Computed values

La3YbCu2O8 (space group P4mm) by r2SCAN meta-GGA → sizes of spin moments (with spin-orbit coupling, Yb) 0.83 μB, sizes of spin moments (with spin-orbit coupling, Cu) 0.48 μB